Computed values

Calculations on CaMg2Sb2 (P-3m1) (+1% biaxial strain in the (0001) plane) with GLLB-SC yield an average electron effective mass of 0.32 m0.
With DFT (PBEsol), we obtain for In2AsPSe6Te2 (P1, no. 1) an average electron effective mass of 0.84 m0.
With mTASK, we obtain for LiTaPtZn (F-43m, no. 216) an average electron effective mass of 0.32 m0.
Calculations on AgAlGeSe2S2 (C2, no. 5) with HSE06 hybrid DFT yield an average electron effective mass of 0.25 m0.
Calculations on CsNbO3 (R3m, no. 160) with TASK yield an average electron effective mass of 1.67 m0.
Calculations on ZnP2 (Pna2_1, no. 33) with r2SCAN meta-GGA yield an average electron effective mass of 0.49 m0.
With DFT (PBEsol), we obtain for Ag2GeS2Se (Cmc21) (remark: doubtful: the gap is so narrow that the bands may be inverted) an average electron effective mass of 0.07 m0.
Calculations on NaBiSe2 (R3m, no. 160) with r2SCAN meta-GGA yield an average electron effective mass of 0.19 m0.
Calculations on TiSiO4 (C222_1, no. 20) with DFT (PBEsol) (remark: doubtful) yield an average electron effective mass of 3.60 m0.
Calculations on Al2Ga2PAs2Sb (P1) with r2SCAN+rVV10 yield an average electron effective mass of 0.19 m0.
With r2SCAN+D3(BJ), we obtain for CaS3 (Aea2, no. 41) an average electron effective mass of 0.75 m0.
With DFT-LDA, we obtain for Ca2BaTe3 (P-3m1, no. 164) an average electron effective mass of 0.32 m0.
With OFR2, we obtain for SrCa3Se8 (P2, no. 3) (remark: doubtful) an average electron effective mass of 0.14 m0.
With r2SCAN meta-GGA, we obtain for ScBiS2 (P1) (remark: doubtful) an average electron effective mass of 0.50 m0.
With r2SCAN meta-GGA, we obtain for KAuS2 (Pmmm, no. 47) an average electron effective mass of 0.36 m0.
Calculations on Ca6HfSe8 (Fm-3m, no. 225) with r2SCAN meta-GGA yield an average electron effective mass of 0.57 m0.